Calculations on Mo2GeSi3 in P4mm, #99 (compare: mixture) with BEEF-vdW against the same mixture relaxed again yield a BEEF-vdW decomposition energy ΔE_d (compound minus competing-phase mixture) of 24 meV/atom.

With r2SCAN+rVV10, we obtain for InNbO3 in R3m an E_f of -2.22 eV per atom.